First-principles data

crystal & symmetry & theory & result \\
\hline
rhombohedral Mn3 Se8 Ti3 & R-3m, no. 166 & HSE06 & calculated band gap 0.90 eV \\
Cs2HgBrCl3 & Immm & r²SCAN+rVV10 & quadrupole coupling size (Hg) 76.6 MHz; highest NQR line (Hg) 39.0 MHz \\